gas-phase dissociative electron attachment e⁻ + PMe2(OSiMe3) → PMe2⁻ + OSiMe3
functional: r²SCAN-D4//ωB97X-D3(BJ)
remark: not checked against measurements
thermochemical onset at 0 K: 3.55 eV